Computed values

According to SOGGA, a neutral V_Ge center (next to 1 Ge, 2 Si and 1 Sn) in Sn5Ge3Si4 (#1) (24-atom supercell) has a calculated gap between filled and empty levels of 0.000 eV. According to N12, a Ni_Li center (site 2 of 2) in Li2CoSnS4 (#7) (1-in-8 replacement) has a calculated gap between filled and empty levels of 0.000 eV. At the HISS level, a neutral V_Br center (site 2 of 2) in titanium dibromide (TiBr2) (#12) (36-atom supercell) shows a calculated gap between filled and empty levels of 1.952 eV, a net spin moment of the cell of 5 μB and a largest spin moment on one atom of 1.532 μB. According to r²SCAN+SOC, a neutral Se vacancy (next to 3 Cd and 3 Pb) in Pb2CdSnSe4 (R-3m) (32-atom cell) has a calculated gap between filled and empty levels of 0.048 eV. According to WC, K8BC7 (#21) (dopants close together) has a calculated gap between filled and empty levels of 0.341 eV. According to GGA-PBEsol, Cd2HgTe3 (#31) has a calculated gap between filled and empty levels of 0.077 eV. According to HSE06, an Au_Y center (site 4 of 4) in Ba3Y4O9 (#146) (Au doping level: 25%) has a calculated gap between filled and empty levels of 2.204 eV, a net spin moment of the cell of 2 μB and a largest spin moment on one atom of 0.923 μB. At the GGA-PBEsol level, Mo substituting for Ag (5-fold site) in Ag6GeSO8 (I41/amd) (1 in 12) (remark: doubtful: the moment doesn't fit the electron count, so bands are partly filled on this k-mesh) shows a calculated gap between filled and empty levels of 0.000 eV. According to r²SCAN, a Co_Fe center in sodium ferrite (NaFeO2) (#7) (1-in-8 replacement) has a calculated gap between filled and empty levels of 0.670 eV. According to GGA-PBEsol, a Ge_Al center (next to 2 As and 2 Se) in CuAl3As2Se2 (#115) (1-in-12 replacement) has a calculated gap between filled and empty levels of 0.000 eV. According to GGA-PBEsol, a Ge_In center in chalcopyrite silver indium telluride (Ge doping level: 12.5%) has a calculated gap between filled and empty levels of 0.000 eV. At the DD-r²SCANH level, a Pb_Al center in tetracalcium trialuminate (Ca4Al6O13) (#217) (1-in-12 replacement) shows a calculated gap between filled and empty levels of 3.374 eV, a net spin moment of the cell of 1 μB and a largest spin moment on one atom of 0.193 μB. According to HSE06, Ga7As3Sb4 (#8) has a calculated gap between filled and empty levels of 0.117 eV. According to HSE06, an Au_Zr center in Ruddlesden-Popper Ba2ZrO4 (1-in-5 replacement) has a calculated gap between filled and empty levels of 1.990 eV, a net spin moment of the cell of 1 μB and a largest spin moment on one atom of 0.420 μB. At the LDA level, a Fe_Be center in B3 beryllium selenide (1-in-27 replacement) (remark: doubtful: the run may have ended in a false, metastable or unconverged electronic or spin state) shows a calculated gap between filled and empty levels of 0.000 eV. At the r²SCAN level, a neutral Ag_Cu center (site 2 of 2) in AgCu2BiF8 (#82) (24-atom supercell) (remark: doubtful) shows a calculated gap between filled and empty levels of 0.233 eV.